When trigonal Ba-Mg-Zn-Ga compound BaMgZn2Ga2 in P-3m1 is calculated with PBEsol+D3(BJ), the E_form is -0.3 eV per atom.